Calculated properties

HSE06@PBE run on GaBP2 in P3m1, +2% biaxial strain in the (0001) plane finished: calculated min. direct gap = 1.628 eV
HSE06@PBE run on hexagonal NaS in P-62m, pressurized to 6 GPa finished: calculated min. direct gap = 2.913 eV
PBE0 run on hexagonal YCs2AsSe in P-6m2, biaxial ε∥ = +2%, (0001) plane (remark: doubtful: the step to a band edge, which was taken from another method's bands, may not hold here) finished: calculated min. direct gap = 1.259 eV
GW (G0W0 from PBE) run on tetragonal AlInSc2N4 in P4/mmm, lattice fixed to that of Sc2GaAlN4 finished: calculated min. direct gap = 1.731 eV
HSE06@PBE run on orthorhombic ZrYNO2 in Pmma finished: calculated min. direct gap = 2.384 eV
rev-vdW-DF2 run on orthorhombic WMo3Se8 in Imm2 finished: calculated min. direct gap = 1.173 eV
DFT (PBE) run on tetragonal LaSiGeTaO8 in I-4m2, biaxial ε∥ = +0.75%, (100) plane finished: calculated min. direct gap = 3.017 eV
HSE06@PBE run on tetragonal ZrHfO4 in P-4m2, uniaxial strain ∥ [110]: -1.6% finished: calculated min. direct gap = 6.339 eV